Simulation summary

scalar-relativistic r2SCAN gives an isolated Ne⁰–Ne⁰ atom pair (lowest electronic state found, classical scattering by the repulsive part of the potential, by centre-of-mass energy) (remark: this method missed its lab check on noble gases' repulsion below 80 eV) a transport cross-section σ$_{tr}$ at E = 100 eV of 2.05 Å², a transport cross-section σ$_{tr}$ at E = 300 eV of 0.955 Å², a transport cross-section σ$_{tr}$ at E = 1000 eV of 0.412 Å² and a transport cross-section σ$_{tr}$ at E = 3000 eV of 0.158 Å².
DFT (r2SCAN) gives an O atom (bonded to 3 In and 1 Zn; 3.42 Å from the defect) at an O vacancy (charge +2; the missing O was bonded to 2 In and 1 Ga; nearest metals In at 2.2 Å, In at 2.5 Å, Ga at 3.0 Å, Ga at 3.1 Å and In at 3.3 Å) in In-Ga-Zn oxide (amorphous, 3:1:2 metal atomic ratio) (remark: such values missed their lab check; a learned potential made the glass; includes a lasting rearrangement of the glass; the sign means little, as η is near 1) a ¹⁷O quadrupole coupling C_Q (eQV_zz/h) of 1.73 MHz and a quadrupole asymmetry parameter η of 0.90.
LAK ΔSCF on r2SCAN geometries predicts that an O atom (bonded to 2 Al at 1.73 to 1.84 Å and 1 Mg at 1.93 Å; bonded to the added Mg; 3.8 Å into the amorphous Al2O3 from the electrode's outer plane) at Mg on Al's site (2.5 Å into the amorphous Al2O3 from the electrode's outer plane) in a stack of amorphous Al2O3 between Mo(110) electrodes with 6.2 more O per nm² (remark: atoms' shifts narrowly missed their lab check; one small model of the interface; the stack has a lower, rebuilt form) has an O 1s binding energy shift with respect to the same atom without the defect of -0.91 eV.
harmonic transition-state theory on optB88-vdW//rev-vdW-DF2 predicts that SiClCH3(ads) → SiCH3(ads) + Cl(ads) on CoSi(100) with mixed Co/Si termination (remark: the same calculation in rev-vdW-DF2 missed its lab check on barriers) has a base-10 logarithm of the forward reaction rate constant in s⁻¹ at 200 °C of 11.1, a base-10 logarithm of the forward reaction rate constant in s⁻¹ at 300 °C of 11.4, a base-10 logarithm of the forward reaction rate constant in s⁻¹ at 400 °C of 11.6 and a log10(k$_{rev}$/s⁻¹) at 300 °C, per site at unit coverages of 12.2.